First-principles data

Ti3Ga3Al2 in Pmmm, (112) surface
functional: r²SCAN
remark: on (112), next to Ti
CH4 dissociation barrier starting from the gas-phase molecule at the r2SCAN level: 0.525 eV
r2SCAN saddle-point energy for CH4 dissociation: 0.53 eV